When a (100) slab of Mn-Rh-Co compound Mn₄RhCo₃ (space group I4/mmm) (4.0 Å thick film) is calculated with AM05, the DOS near EF (about ±0.2 eV) is 1.271 states/eV per atom, the DOS spin polarization near EF is -53.41 % and the maximum atom-resolved spin moment is 4.056 Bohr magnetons.